Calculated properties

| Formula | Space group | System | Theory | Result |
|---|---|---|---|---|
| Al1 B2 Ga1 P4 | Amm2, #38 | -2% biaxial strain in the (001) plane | revM06 | theoretical smallest valence-to-conduction band gap at the same k-point 2.747 eV; total energy per atom referenced to zero strain 9.666 meV/atom; direction-averaged in-plane stress σip (positive for tension) -4.924 GPa |
| CuTiGe | I4/mmm | - | PET-OMat-S (machine-learned potential) | elastic constant C44 59.15 GPa; νH 0.278; longitudinal wave speed cL in a polycrystal 5.629 km s⁻¹; polycrystalline transverse sound velocity 3.122 km s⁻¹; Debye temperature (elastic) 422.3 K |
| Hf1 S1 Se3 Sn1 | P3m1, #156 | at 2 GPa | PET-OMat-S+D3(BJ) (machine-learned potential) | volume 23 A^3/atom |
| Ag1 F6 Ga1 Sn1 | P312, #149 | at 10 GPa | HSE06 | theoretical smallest valence-to-conduction band gap at the same k-point 3.978 eV |